{"formula": "monoclinic YAu6Al (010)", "sg": "C2/m, #12", "case": "8.6 Å film", "xc": "GGA-PBEsol", "remark": "doubtful", "near-Fermi-level density of states (DOS, window half-width ≈ 0.2 eV) [states/eV per atom]": 0.371}
{"formula": "tetragonal MoCo3Ni4", "sg": "I4/mmm, #139", "xc": "HISS", "near-Fermi-level density of states (DOS, window half-width ≈ 0.2 eV) [states/eV per atom]": 0.317, "spin polarization near the Fermi level [%]": -38.89, "max. atomic spin moment ms [Bohr magnetons]": 2.233}